First-principles data

C6H2I2N2O (space group P212121) was studied in rVV10, where its lowest zone-centre optic mode frequency (negative when imaginary) equals 14.55 cm-1.
Within PET-OMAD-S+D3(BJ) (machine-learned potential), Mg2HgS2Se (space group R3m) is found to have a lowest zone-centre optic mode frequency (negative when imaginary) of 32.63 cm-1.
Hg3Zn2Te5 (space group I-4m2) was studied in PBEsol, where its lowest zone-centre optic mode frequency (negative when imaginary) equals 14.19 cm-1.
Within HISS, HgPtBa2N (space group P4/mmm) is found to have a lowest zone-centre optic mode frequency (negative when imaginary) of 37.15 cm-1.